Ir2RuW (space group #40) / PBEsol+DMFT / maximum long-time d-shell magnetic moment in the paramagnetic phase: 0.062 μB / largest instantaneous d-shell moment m_inst: 1.524 μB / quasi-particle mass in units of the bare band mass: 1.050
Ba2LaO6Ru (space group #2), (100) biaxial strain, ε = +1% / PBEsol+DMFT (remark: not the ground state) / maximum long-time d-shell magnetic moment in the paramagnetic phase: 2.383 μB / largest instantaneous d-shell moment m_inst: 2.695 μB